First-principles data

At the transition-state theory on HSE06-D3(BJ)//r2SCAN+rVV10 level, the reaction NH2* + MeSO3H → O3SMe* + NH3 (MeSO3H = methanesulfonic acid) on a-Si3N4 surface bearing 4.3 NH2 groups and 4.3 NH groups per nm² (1.16 nm² periodic slab, gas held at 10 Pa) (remark: r2SCAN+rVV10 missed its lab check on sticking probabilities; its edge-sharing tetrahedra may be unusually reactive; one patch of a glass that a learned potential made; the slab has a lower form) shows an Arrhenius Ea of the reaction from the adsorbed state at 250 °C of 0.62 eV, a log10 of the rate constant from the adsorbed state in s⁻¹ at 250 °C of 6.3, a common logarithm of the rate coefficient for the reverse process (per second) at 250 °C of 2.7 and a log10 of the reactive uptake coefficient at 250 °C of -0.5. At the transition-state theory on optB88-vdW//r2SCAN+rVV10 level, the reaction MoO2Cl2 → MoO2Cl* + Cl* at a full inhibitor layer of ethanethiol (bound by EtSH → C2H5S* + ½ H2; 5.0 per nm²), less one molecule per cell, on clean (100) surface of TiN (1.78 nm² periodic slab, gas held at 10 Pa) (remark: not checked against measurements; from a constrained structure, not a true saddle; its electronic state is in doubt; the inhibitors move aside, over an unknown barrier; with estimated vibrations) shows an Arrhenius Ea of the reaction from the adsorbed state at 400 °C of 0.81 eV, a log10 of the rate constant from the adsorbed state in s⁻¹ at 400 °C of 7.1 and a log10 of the site-normalized forward reaction rate in s⁻¹ at 400 °C, treating the reaction as irreversible of 4.2. According to transition-state theory on optB88-vdW//r2SCAN+rVV10, the reaction BuCHCH2 → C6H11* + H* (by C-H scission; BuCHCH2 = 1-hexene) on clean W(110) (1.13 nm² periodic slab, gas held at 10 Pa) (remark: r2SCAN+rVV10 missed its lab check on sticking probabilities) has an Arrhenius Ea of the reaction from the adsorbed state at 250 °C of 0.25 eV, a log10 of the rate constant from the adsorbed state in s⁻¹ at 250 °C of 10.7, a common logarithm of the rate coefficient for the reverse process (per second) at 250 °C of 7.6 and a log10 of the reactive uptake coefficient at 250 °C of 0.0. At the transition-state theory on rev-vdW-DF2//r2SCAN+rVV10 level, the reaction O-H* + Ru(EtCp)2 → O-Ru(EtCp)* + EtCpH (Ru(EtCp)2 = bis(ethylcyclopentadienyl)ruthenium) at a full inhibitor layer of 1,2,4-triazole (bound by triazole + OH* → C2H2N3* + H2O; 3.4 per nm²), less one molecule per cell, on amorphous SiO2 surface bearing 4.1 OH groups per nm² (1.45 nm² periodic slab, gas held at 10 Pa) (remark: not checked against measurements; one patch of a glass that a learned potential made; the slab has a lower form; with estimated vibrations) shows an Arrhenius Ea of the reaction from the adsorbed state at 250 °C of 2.20 eV, a log10 of the rate constant from the adsorbed state in s⁻¹ at 250 °C of -10.1, a common logarithm of the rate coefficient for the reverse process (per second) at 250 °C of 4.8, an EA (Arrhenius) for volatile product desorption at 250 °C of 1.09 eV, a log10 of the desorption rate constant of the gaseous product in s⁻¹ at 250 °C of 7.2 and a log10 of the reactive uptake coefficient at 250 °C of -21.2. According to transition-state theory on r2SCAN+rVV10, the reaction O-H* + MoCl5 → O-MoCl4* + HCl at a full inhibitor layer of (dimethylamino)trimethylsilane (bound by SiMe3(NMe2) + H* → SiC3H9* + C2H7N; 2.5 per nm²), less one molecule per cell, on amorphous HfO2 surface bearing 6.7 OH groups per nm² (1.19 nm² periodic slab, gas held at 10 Pa) (remark: not checked against measurements; from a constrained structure, not a true saddle; one patch of a glass that a learned potential made; the true top may be higher; with estimated vibrations) has an Arrhenius Ea of the reaction from the adsorbed state at 400 °C of 1.96 eV, a log10 of the frequency factor for reaction of the adsorbed molecule in s⁻¹ at 400 °C of 13.2, a log10 of the rate constant from the adsorbed state in s⁻¹ at 400 °C of -1.5 and a log10 of the reactive uptake coefficient at 400 °C of -4.2. According to transition-state theory on optB88-vdW//r2SCAN+rVV10, the reaction [I]* + HfCl4 → Cl* + [I]HfCl3 at a full inhibitor layer of iodoethane (bound by EtI → C2H5* + I*; 2.7 per nm²) on clean Cu(111) (1.48 nm² periodic slab, gas held at 10 Pa) (remark: not checked against measurements; from a constrained structure, not a true saddle; the products lie above the transition state; the top may be a constrained point on the way into the layer; with estimated vibrations) has an Arrhenius Ea of the reaction from the adsorbed state at 250 °C of 0.22 eV, a log10 of the rate constant from the adsorbed state in s⁻¹ at 250 °C of 10.3 and a log10 of the reactive uptake coefficient at 250 °C of -8.6. At the transition-state theory on optB88-vdW//r2SCAN+rVV10 level, the reaction HfCp(OMe)3 → C8H13HfO3* + H* (by C-H scission; HfCp(OMe)3 = (cyclopentadienyl)trimethoxohafnium) at a full inhibitor layer of aniline (bound by aniline → C6H6N* + ½ H2; 1.9 per nm²) on clean Ru(0001) (1.57 nm² periodic slab, gas held at 10 Pa) (remark: not checked against measurements; with estimated vibrations) shows an Arrhenius Ea of the reaction from the adsorbed state at 250 °C of 0.65 eV, a log10 of the rate constant from the adsorbed state in s⁻¹ at 250 °C of 6.8, a common logarithm of the rate coefficient for the reverse process (per second) at 250 °C of 5.4 and a log10 of the reactive uptake coefficient at 250 °C of -5.3. According to transition-state theory on r2SCAN+rVV10, the reaction O-H* + Ru(EtCp)2 → O-Ru(EtCp)* + EtCpH (Ru(EtCp)2 = bis(ethylcyclopentadienyl)ruthenium) at a full inhibitor layer of bis(dimethylamino)dimethylsilane (bound by SiMe2(NMe2)2 + H* → SiC4H12N* + C2H7N; 1.8 per nm²) on amorphous Al2O3 surface bearing 7.2 OH groups per nm² (1.11 nm² periodic slab, gas held at 10 Pa) (remark: not checked against measurements; one patch of a glass that a learned potential made; the slab has a lower form; with estimated vibrations) has an Arrhenius Ea of the reaction from the adsorbed state at 250 °C of 3.39 eV, a log10 of the frequency factor for reaction of the adsorbed molecule in s⁻¹ at 250 °C of 11.9, a log10 of the rate constant from the adsorbed state in s⁻¹ at 250 °C of -20.8, a common logarithm of the rate coefficient for the reverse process (per second) at 250 °C of 10.2 and a log10 of the reactive uptake coefficient at 250 °C of -33.3.